{"formula": "amorphous InGaZnO4 of low density (4.75 g/cm³)", "case": "Zn atom (bonded to 4 O; 3.67 Å from the defect) at interstitial H (charge -1; as H on metal; nearest metals Ga at 1.6 Å, Ga at 2.0 Å, Ga at 2.8 Å, Zn at 3.3 Å and In at 3.4 Å)", "xc": "r2SCAN", "remark": "not checked against measurements; a learned potential made the glass; usually not the lowest form at this charge; without the cell's charged background, about 0.2 eV higher per unit of positive charge; with the core hole its sign may differ", "initial-state zinc 1s core-electron binding energy minus its mean value in the film without defects [eV]": -0.24, "initial-state zinc 1s core-electron binding energy minus that of the same atom without the defect [eV]": -0.06}